When an O atom (bonded to 2 In and 2 Zn at 2.07 to 2.17 Å) in reduced-density amorphous InGaZnO4 (ρ = 5.53 g cm⁻³) (quenched structure 5, no defects) is calculated with LAK on r2SCAN geometries (remark: such values missed their lab check; a learned potential made the glass), the NQCC C_Q for ¹⁷O is 4.12 MHz.